## BaPdCuGa [R3m], +3% biaxial strain in the (0001) plane
r²SCAN results
density of states within about 0.2 eV of the Fermi energy: 0.552 states/eV per atom
average v$_{F}$: 5.361 10⁵ m/s
energy relative to the unstrained structure: 20.12 meV per atom
average of the two in-plane principal stresses (tension taken as positive): 4.441 GPa

## TiNbMoCu5 [P4/mmm]
GGA-PBEsol results
ΔH$_{f}$: 0.0 eV per atom

## anti-ThCr2Si2-type La$_{2}$BiO$_{2}$, shear strain of +1.12% between the [001] and [100] directions
HSE results
softest optical mode frequency at q = 0 (negative if unstable): 56.41 cm^-1

## InGaO3 [R3c]
r²SCAN results
softest optical mode frequency at q = 0 (negative if unstable): 139.1 cm^-1
average κ$_{L}$ at 300 K: 10.75 W/(m·K)
in-plane (⊥ c) lattice thermal conductivity at 300 K: 10.58 W/(m·K)
phonon thermal conductivity along the c-axis at 300 K: 11.09 W/(m·K)
mean κ$_{lat}$ of the monoisotopic crystal at T = 300 K: 10.78 W/(m·K)